DFT results

We ran r2SCAN on an O atom (neighbours Ga at 1.80 Å (which has 4 O), Zn at 1.94 Å (4 O), Zn at 1.95 Å (4 O)) in a-InGaZnO$_{4}$ obtained at a quenching rate of 3 K ps⁻¹ (defect-free, quenched sample 1) (remark: not checked against measurements; a learned potential made the glass) and found that its O 1s BE shift (initial state only) vs. mean O BE of the defect-free film is -0.43 eV.